First-principles data

PET-OMAD-S (machine-learned potential) predicts that BaCaZn2Ge2 (P-3m1, No. 164) has a K_0 of 46 GPa.
HSE06 hybrid DFT predicts that TaNi2Ga (Fm-3m, No. 225) has a density of states N(E) averaged over approximately E_F ± 0.2 eV of 0.344 states/eV per atom and a mean Fermi speed of 5.439 10⁵ m/s.
WC gives the (010) surface of KAuSe (Cmcm) (8.1 Å film) an ionization potential of 4.5 eV.
HSE06 hybrid DFT gives Be substituting for Si in Zn2SiO4 (I-42d) (1 in 6) a substitution energy of 6.7 eV.